[PBEsol on HSE06 geometries] monoclinic zirconium dioxide (P2_1/c), Cl_O–Sc_Zr pair, charge +1, spin 1/2, on the O site with 3 Zr at a mean 2.09 Å, about C1 symmetry, nucleus: O with 2 Zr at 2.18 to 2.26 Å, 1 Sc at 2.30 Å and 1 Cl at 2.40 Å, with the most spin (remark: this charge is never the stable one): ¹⁷O Fermi contact term = -26.7 MHz, electron–nuclear dipolar coupling constant T for ¹⁷O (A∥ = A_iso + 2T) = -91.7 MHz, electric quadrupole interaction constant eQV_zz/h of O-17 = -9.68 MHz, ∫(ρ↑ − ρ↓) dV over the atom's Voronoi cell = 0.608 electrons
[DD-PBE0 on HSE06 geometries] monoclinic hafnia, Y_Hf–Zr_Hf pair, charge +1, spin 1, about C1 symmetry, nucleus: O with 2 Hf at 2.15 to 2.17 Å and 1 Y at 2.37 Å, with the most spin: ¹⁷O Fermi contact term = -20.8 MHz, electron–nuclear dipolar coupling constant T for ¹⁷O (A∥ = A_iso + 2T) = -58.8 MHz, electric quadrupole interaction constant eQV_zz/h of O-17 = -13.9 MHz, ∫(ρ↑ − ρ↓) dV over the atom's Voronoi cell = 0.785 electrons
[r²SCAN on HSE06 geometries] α-aluminum oxide (R-3c), Ca_Al–Cu_i pair, charge +1, spin 1/2, about C1 symmetry, nucleus: O with 4 Al at 1.93 to 2.10 Å and 1 Cu at 2.02 Å, 2.02 Å from the atom with the most spin (remark: in a test radical the isotropic part was over 25% off the all-electron value): ¹⁷O Fermi contact term = -13.5 MHz, electron–nuclear dipolar coupling constant T for ¹⁷O (A∥ = A_iso + 2T) = -7.43 MHz